First-principles data

| formula | space group | functional | formation energy per atom [eV per atom] | observed |
|---|---|---|---|---|
| diantimony trioxide (Sb₂O₃) | P2₁/m | HSE06+D3 | -1.28 | Sb2O3 (phase not stated): formation enthalpy -708.8 kJ/mol (298 K) |